Calculated properties

Calculations on O-doped 4H-SiC (P6₃mc, 1.3×10²¹ cm⁻³, 2.78% of Si sites substituted) (neutral dopants in a periodic supercell, hexagonal site with 4 C neighbours, lattice fixed at the undoped host's r2SCAN values, site symmetry m, without spin-orbit coupling) with LAK on r2SCAN geometries (remark: not checked against measurements; another form is close in energy, and other methods may prefer it) yield a shift on doping of the fourth-lowest level into which the valence band edge splits (minority spin) of 0.200 eV and a spectral weight of the fourth-lowest level into which the valence band edge splits (minority spin) of 34 %.